At the optB88-vdW level, AgPd₅S (P4/mmm, #123) shows a formation energy per atom of -0.1 eV atom⁻¹.

At the PET-MAD-S 1.6 (machine-learned potential) level, GaAlIn₂S₄ (Cm, #8) shows a formation energy per atom of -0.8 eV atom⁻¹.

According to SCAN+rVV10, CoGe₂I₆ (C2/m, #12) (remark: doubtful: it includes the strain energy of another functional's geometry) has a formation energy per atom of -0.5 eV atom⁻¹.

According to MS2, BiLaO₄ (C2/c, #15) (remark: doubtful: it includes the strain energy of another functional's geometry) has a formation energy per atom of -2.2 eV atom⁻¹.

In experiments on HgSe (α, F-43m), the formation enthalpy is -60 kJ/mol (298.15 K, third-law evaluation, gas flow vapour pressure). According to DFT-LDA, wurtzite HgSe (remark: doubtful: it includes the strain energy of another functional's geometry) has a formation energy per atom of -0.2 eV atom⁻¹.

According to HSE06 hybrid DFT, RuTa₃CN₃ (Pm, #6) has a formation energy per atom of -0.7 eV atom⁻¹.

At the DFT-LDA level, AlAgSiSe₄ (I4̄, #82) shows a formation energy per atom of -0.5 eV atom⁻¹.

At the PET-MAD-S 1.6 (machine-learned potential) level, Ti₂YN₃ (I4/mmm, #139) shows a formation energy per atom of -1.8 eV atom⁻¹.

According to r2SCAN meta-GGA, Cu₂PtTi (P4/mmm, #123) has a formation energy per atom of -0.3 eV atom⁻¹.

At the r2SCAN meta-GGA level, CrSi2-type TaGe₂ shows a formation energy per atom of -0.2 eV atom⁻¹.

According to DFT-LDA, Bi2S2Te (I4/mmm) has a formation energy per atom of -0.2 eV atom⁻¹.

At the HSE06 hybrid DFT level, BiTlMgCl₆ (P312, #149) shows a formation energy per atom of -1.4 eV atom⁻¹.

At the HSE06 hybrid DFT level, Al₃In₂N₃P₂ (R3m, #160) shows a formation energy per atom of -0.4 eV atom⁻¹.

According to DFT (PBEsol), NbTa₃Na₄O₁₂ (Im3̄m, #229) has a formation energy per atom of -2.6 eV atom⁻¹.

According to PET-MAD-S 1.6 (machine-learned potential), Zn₄MgS₅ (I4̄m2, #119) has a formation energy per atom of -1.1 eV atom⁻¹.

According to HSE06 hybrid DFT, TiNb2CN2 (P-3m1) has a formation energy per atom of -1.2 eV atom⁻¹.

According to r2SCAN meta-GGA, Ga₂In₃AsSb₄ (R3m, #160) has a formation energy per atom of -0.2 eV atom⁻¹.

According to MS0, Ge3Pb3C2 (Cm) (remark: doubtful: it includes the strain energy of another functional's geometry) has a formation energy per atom of 0.8 eV atom⁻¹.

According to BEEF-vdW, HfNbTiN3 (P312) has a formation energy per atom of -1.2 eV atom⁻¹.

According to HSE06 hybrid DFT, PtLuGe₃ (I4mm, #107) (remark: doubtful: it includes the strain energy of another functional's geometry) has a formation energy per atom of -0.5 eV atom⁻¹.

At the r2SCAN meta-GGA level, LiTeO₃F (C2/m, #12) (remark: doubtful: it includes the strain energy of another functional's geometry) shows a formation energy per atom of -1.5 eV atom⁻¹.

At the MACE-MPA-0 (machine-learned potential) level, PtPdIr₂O₈ (Immm, #71) shows a formation energy per atom of -0.8 eV atom⁻¹.

At the HSE06 hybrid DFT level, LuZr2N3 (I4/mmm) (remark: doubtful: it includes the strain energy of another functional's geometry) shows a formation energy per atom of -1.9 eV atom⁻¹.

At the PET-MAD-S 1.6 (machine-learned potential) level, SrAgLaIn (P4mm) shows a formation energy per atom of -0.4 eV atom⁻¹.

According to r2SCAN meta-GGA, Ag7Si (Fm-3m) has a formation energy per atom of 0.1 eV atom⁻¹.

At the RPA@r2SCAN level, AgAuMg₂ (Fm3̄m, #225) shows a formation energy per atom of -0.4 eV atom⁻¹.

Measurements on Zr2Si (I4/mcm) find a formation enthalpy of -210 kJ/mol (298 K). At the r2SCAN meta-GGA level, Zr₂Si (I4/mcm, #140) shows a formation energy per atom of -0.8 eV atom⁻¹.

At the r2SCAN meta-GGA level, Cs2K2H3Br (Pmmm) shows a formation energy per atom of -0.7 eV atom⁻¹.

According to HSE06 hybrid DFT, PtZr₂H₂ (I4/mmm, #139) has a formation energy per atom of -0.8 eV atom⁻¹.

According to r2SCAN meta-GGA, CdSn₃SSe₃ (R3m, #160) has a formation energy per atom of -0.5 eV atom⁻¹.

According to OFR2, AlPtSi (F4̄3m, #216) has a formation energy per atom of -0.7 eV atom⁻¹.

According to rev-vdW-DF2, TaTiGe (I4/mmm, #139) has a formation energy per atom of -0.4 eV atom⁻¹.